Calculated properties

Crystal; Symmetry; Theory; Average volume per atom [A^3/atom]
CrCo2B4; Immm; r²SCAN; 7.6
NiHg4; Im-3m; r²SCAN; 22.4